[LDA+SOC] PtHfSe3Te (P3m1), (0001) biaxial strain, ε = +1.5%: average DOS within approximately ±0.2 eV of the Fermi level = 0.230 states/eV per atom
[rev-vdW-DF2] Pt2CuSi (P4/mmm), on the lattice of Rh2CuSi: average DOS within approximately ±0.2 eV of the Fermi level = 0.426 states/eV per atom, average Fermi velocity = 5.833 10⁵ m/s
[BEEF-vdW] Ga5IrHf (P4/mmm): average DOS within approximately ±0.2 eV of the Fermi level = 0.402 states/eV per atom
[r2SCAN] Al5N4Sb (R3m): average DOS within approximately ±0.2 eV of the Fermi level = 0.088 states/eV per atom
[PBEsol] Zr3CuGa5 (P-62m): average DOS within approximately ±0.2 eV of the Fermi level = 0.681 states/eV per atom, G_VRH = 53.82 GPa, Young's modulus (Voigt–Reuss–Hill average) = 140.8 GPa, single-crystal elastic constant C11 = 172.5 GPa, single-crystal elastic constant C12 = 92.09 GPa, single-crystal elastic constant C13 = 96.25 GPa
[HSE06] RhAuMnHf (F-43m): average DOS within approximately ±0.2 eV of the Fermi level = 0.448 states/eV per atom, spin polarisation in the vicinity of the Fermi level = -7.59 %, highest spin magnetic moment among all atomic sites = 4.499 μ_B
[WC] PtNb2 (I4/mcm), (001) biaxial strain, ε = -0.8%: average DOS within approximately ±0.2 eV of the Fermi level = 0.972 states/eV per atom
[AM05] Fe2Mn4GeSi (P-4m2), at 8 GPa (remark: doubtful): average DOS within approximately ±0.2 eV of the Fermi level = 0.436 states/eV per atom, spin polarisation in the vicinity of the Fermi level = 69.45 %, highest spin magnetic moment among all atomic sites = 2.470 μ_B
[r2SCAN] PbMnY (P63/mmc): average DOS within approximately ±0.2 eV of the Fermi level = 0.869 states/eV per atom, spin polarisation in the vicinity of the Fermi level = -57.43 %, highest spin magnetic moment among all atomic sites = 4.203 μ_B
[HSE06] Pd3TaTi4 (P4/mmm): average DOS within approximately ±0.2 eV of the Fermi level = 0.783 states/eV per atom
[mBEEF] ordered VGe0.25Sn0.75 (P-43m) (remark: not the ground state): average DOS within approximately ±0.2 eV of the Fermi level = 1.344 states/eV per atom, spin polarisation in the vicinity of the Fermi level = -18.41 %, highest spin magnetic moment among all atomic sites = 2.654 μ_B
[PBEsol] WC-type ZrTe, uniaxial strain ε = -1.5% along [11-20]: average DOS within approximately ±0.2 eV of the Fermi level = 0.134 states/eV per atom, ΔE vs. the undeformed cell = 1.669 meV/atom, applied uniaxial stress (σ > 0 for tension) = -1.629 GPa
[r2SCAN] Sc2S (P63mc): average DOS within approximately ±0.2 eV of the Fermi level = 0.901 states/eV per atom, polarization-averaged intraband plasma energy = 2.092 eV, ab-plane unscreened plasma frequency = 2.013 eV, Drude ħω_p (c-axis component) = 2.241 eV, direction-averaged resistivity scaling figure of merit (ρ_0λ) = 23.05 10⁻¹⁶ Ω m², product of resistivity and electron mean free path in the ab plane = 22.77 10⁻¹⁶ Ω m²
[r2SCAN] Ta4C2PS (P-6m2): average DOS within approximately ±0.2 eV of the Fermi level = 0.340 states/eV per atom
[SCAN+rVV10] CaZrZnGa (F-43m): average DOS within approximately ±0.2 eV of the Fermi level = 0.764 states/eV per atom, average Fermi velocity = 3.652 10⁵ m/s
[TM] ZrTi3Cu4 (P4mm), on the lattice of ZrTi3Au4: average DOS within approximately ±0.2 eV of the Fermi level = 0.710 states/eV per atom
[HSE06] Al2ZnTa (I-4m2): average DOS within approximately ±0.2 eV of the Fermi level = 0.262 states/eV per atom, average Fermi velocity = 6.962 10⁵ m/s, G_VRH = 91.65 GPa, Young's modulus (Voigt–Reuss–Hill average) = 223.8 GPa, single-crystal elastic constant C11 = 215.0 GPa, single-crystal elastic constant C12 = 137.0 GPa
[PBEsol] orthorhombic CrB, shear strain of +1.2% between the [100] and [010] directions: average DOS within approximately ±0.2 eV of the Fermi level = 0.664 states/eV per atom, average Fermi velocity = 3.431 10⁵ m/s, ΔE vs. the undeformed cell = 0.861 meV/atom, shear stress τ = 2.827 GPa
[r2SCAN+SOC] BiSnInAu3 (R3), shear strain of +3.6% between the [11-20] and [1-100] directions: average DOS within approximately ±0.2 eV of the Fermi level = 0.364 states/eV per atom
[HSE06] GaPdNb (P63/mmc): average DOS within approximately ±0.2 eV of the Fermi level = 0.599 states/eV per atom
[HSE12s] Heusler GaMnCo2 (Fm-3m): average DOS within approximately ±0.2 eV of the Fermi level = 0.233 states/eV per atom, spin polarisation in the vicinity of the Fermi level = -2.79 %, highest spin magnetic moment among all atomic sites = 4.295 μ_B; vs measured: ordered moment = 3 μB (L21, for Mn)
[HSE06] AlSe (Fm-3m), on the lattice of InSe: average DOS within approximately ±0.2 eV of the Fermi level = 0.494 states/eV per atom, average Fermi velocity = 7.949 10⁵ m/s
[vdW-DF-C09] Nb4C2SeSTe2 (Cm): average DOS within approximately ±0.2 eV of the Fermi level = 0.176 states/eV per atom
[HSE06] CuAu3 (I4/mmm): average DOS within approximately ±0.2 eV of the Fermi level = 0.213 states/eV per atom, average Fermi velocity = 14.17 10⁵ m/s
[HSEsol] Al2ZnSc3 (P4/mmm), (110) biaxial strain, ε = +3%: average DOS within approximately ±0.2 eV of the Fermi level = 0.413 states/eV per atom, ΔE vs. the undeformed cell = 20.08 meV/atom, mean in-plane stress (negative in compression) = 5.438 GPa
[HSE06] CrTiC2 (R3m), at the lattice parameters of TiMoC2: average DOS within approximately ±0.2 eV of the Fermi level = 0.054 states/eV per atom
[HSE06] CuZrGe (P63/mmc): average DOS within approximately ±0.2 eV of the Fermi level = 0.297 states/eV per atom, G_VRH = 80.85 GPa, Young's modulus (Voigt–Reuss–Hill average) = 203.3 GPa, single-crystal elastic constant C11 = 267.5 GPa, single-crystal elastic constant C12 = 74.02 GPa, single-crystal elastic constant C13 = 106.4 GPa
[MS2] L12 Ir3Sc: average DOS within approximately ±0.2 eV of the Fermi level = 1.005 states/eV per atom, average Fermi velocity = 4.012 10⁵ m/s
[PBEsol] PtCoSi4 (P4/mmm), at 6 GPa: average DOS within approximately ±0.2 eV of the Fermi level = 0.203 states/eV per atom, polarization-averaged intraband plasma energy = 5.140 eV, ab-plane unscreened plasma frequency = 5.337 eV, Drude ħω_p (c-axis component) = 4.720 eV, direction-averaged resistivity scaling figure of merit (ρ_0λ) = 15.86 10⁻¹⁶ Ω m², product of resistivity and electron mean free path in the ab plane = 15.16 10⁻¹⁶ Ω m²
[rMS-RPBEl] Rh2IrAl3 (P4/mmm): average DOS within approximately ±0.2 eV of the Fermi level = 0.247 states/eV per atom
[rSCAN] AlBNP (Pmm2), uniaxial strain ε = +1.2% along [001]: average DOS within approximately ±0.2 eV of the Fermi level = 0.159 states/eV per atom, average Fermi velocity = 8.539 10⁵ m/s
[r2SCAN+SOC] Rh4MnTa3 (I4/mmm): average DOS within approximately ±0.2 eV of the Fermi level = 0.697 states/eV per atom, highest spin magnetic moment among all atomic sites = 3.715 μ_B, largest magnitude of the atomic orbital moment μ_L = 0.021 μ_B